First-principles data

DFT (LDA) predicts that Zn and Zr co-doped wurtzite GaN (16.7% and 16.7% of cation sites, respectively) (film orientation (0001), biaxial strain -2%, one Ga32Zn8Zr8N48 SQS, switching path: uniform, via layered hexagonal) (remark: the same calculation in r2SCAN+rVV10 missed its lab check; real films switch at far lower fields) has an intrinsic coercive field from the maximum slope of the switching path, forward of 38.4 MV/cm and an intrinsic coercive field from the maximum slope of the switching path, backward of 37.9 MV/cm.

DFT-r2SCAN predicts that wurtzite GaN with Lu on 33.3% of the cation sites ((0001) film at -1% biaxial strain, one quasi-random Ga32Lu16N48 cell, uniform polarization reversal through the layered hexagonal structure) (remark: the same calculation in r2SCAN+rVV10 missed its lab check; real films switch at far lower fields) has an intrinsic coercive field from the maximum slope of the switching path, forward of 31.7 MV/cm and an intrinsic coercive field from the maximum slope of the switching path, backward of 32.0 MV/cm.